DFT-r2SCAN gives Ru impurity at the Σ5 (210)[001] symmetric tilt grain boundary in face-centered cubic Cu (one impurity atom per 0.86 nm²) (remark: not checked against measurements) a solute energy at the most stable free-surface site on either side of the fracture, relative to substitutional solution in bulk Cu (negative = segregates) of -0.12 eV.
DFT-r2SCAN predicts that In at the coincidence interface of Cu(111) with Ta-terminated WC-type TaN(0001) (one solute atom per 0.66 nm², matched at 4:3 surface cells, rotated by 30°, TaN strained by -0.6% and -0.6%) (remark: not checked against measurements; an idealized interface, with no sites tried inside the TaN; the host has moments that may be an artifact; the conductor would break within itself first) has a fracture-surface segregation energy of a solute from a substitutional site in bulk Cu to the TaN fracture surface, negative if bound of -1.15 eV.
DFT-r2SCAN gives Ti segregant at the N-terminated Cu(111)/TiN(111) coincidence interface (one impurity atom per 0.66 nm², near-coincidence match of 4:3 surface cells, in-plane rotation 30°, misfit accommodated by straining TiN -2.4% and -2.4%) (remark: not checked against measurements; an idealized interface, with no sites tried inside the TiN; the two sides sheared, so it depends on the coverage) a solute segregation energy to the free Cu fracture surface relative to a substitutional site in bulk Cu (negative if bound) of -0.02 eV.